{"formula": "Cs3Rb2I5", "case": "(100) film, about 8 Å thick ({211} on the underlying cubic axes), with Na for the outermost Cs", "xc": "sX-LDA", "theoretical smallest direct gap [eV]": 4.224}
{"formula": "orthorhombic ordered GeS0.5Te0.5", "sg": "Pmc21", "case": "isolated sheet, 1L", "xc": "rVV10", "theoretical smallest direct gap [eV]": 1.006}
{"formula": "trigonal CaMg2P2O8(10-11) surface", "sg": "P-3", "case": "7.7 Å thick film", "xc": "AM05", "theoretical smallest direct gap [eV]": 4.714}
{"formula": "orthorhombic SiSe", "sg": "Cmc21", "case": "isolated sheet, 1L", "xc": "r2SCAN+D4", "theoretical smallest direct gap [eV]": 0.869}